## WS2, sheet, +3% uniaxial strain along a shortest lattice vector
DFT-PBE results
transverse strain in the plane: -0.406 %

## HfSSe, 2D sheet, uniaxial ε = +0.8% along the shortest lattice translation
DFT (LDA) results
transverse strain in the plane: -0.146 %

## ZrSnSe4, 2D sheet, uniaxial strain of +1.2% in the sheet plane, transverse to the shortest primitive vector
DFT-PBEsol results
transverse strain in the plane: -0.236 %

## Cr3CoS4Br4, 2D sheet, uniaxial ε = +1.2% along the shortest lattice translation
DFT-PBEsol results
transverse strain in the plane: -0.133 %